First-principles data

formula	symmetry	method	result
Cl6ErLiRb2	Fm-3m	r²SCAN+rVV10	Vzz at the Rb nucleus 0.00 ×10²¹ V/m²; Vzz at the Li nucleus 0.00 ×10²¹ V/m²; Vzz at the Er nucleus 0.00 ×10²¹ V/m²; Vzz at the Cl nucleus 3.73 ×10²¹ V/m²; quadrupole asymmetry parameter for chlorine 0.00; abs(CQ) for Cl 7.37 MHz
Ag3Ga4La2Zn	P-4m2	r²SCAN	CIELAB lightness L* 79; CIE 1976 a* coordinate -1; color parameter b* 7; CIELAB chroma 8